Simulation summary

Formula & Case & Functional & Remark & Electron affinity E$_{vac}$ − E$_C$ (bulk E$_C$, avg. of both faces) [eV] \\
\hline
free-standing (111) slab of monoclinic (P21/c) HfO$_2$ with 4 cation layers & clean surface & HSE06 on r2SCAN+rVV10 geometries & not checked against measurements; the k-mesh can miss a band edge & 2.42 \\
free-standing (110) slab of polar orthorhombic (Pca21) Hf$_{0.5}$Zr$_{0.5}$O$_2$ with 8 cation layers & polar along c, Hf and Zr ordered in alternate layers, after adsorption of 3 H$_2$O on each face of the 37 Å² cell & one-shot HSE06 on r2SCAN+rVV10 orbitals and geometries & not checked against measurements; sensitive to the arrangement of H; the k-mesh can miss a band edge & 0.78 \\
antipolar Pbca ZrO$_2$ (211) slab in vacuum (5 cation layers) & ε$_∥$ = -1.5% (biaxial), both faces clean, (hkl) in the 10.1 × 5.3 × 5.1 Å setting & one-shot HSE06 on r2SCAN+rVV10 orbitals and geometries & not checked against measurements; the k-mesh can miss a band edge & 2.73 \\